Fe2Ni in Cmmm
functional: PBEsol
remark: doubtful: it includes the strain energy of another functional's geometry
ΔHf: 0.02 eV atom⁻¹